Simulation summary

Formula	Space group	Functional	Remark	Formation energy from the elements [eV per atom]
trigonal TiSn2O6	P-31m	GGA-PBEsol	-	-2.09
cubic PdHgIn4	Fd-3m	BEEF-vdW	doubtful: it includes the strain energy of another functional's geometry	-0.08
TiHf2NbO8	C222	LDA	doubtful: it includes the strain energy of another functional's geometry	-3.55
trigonal ordered Zr0.75Ti0.25Pd3	P-3m1	GGA-PBEsol	-	-0.81
mu-Ta7Fe6	-	r²SCAN	doubtful: it includes the strain energy of another functional's geometry	-0.04
trigonal MgCdBe2Te4	P3m1	WC	-	-0.40
orthorhombic CrFCl2	Immm	TM	doubtful: it includes the strain energy of another functional's geometry	-1.78
NaAlSe2	I-42d	HSE06	doubtful: it includes the strain energy of another functional's geometry	-1.19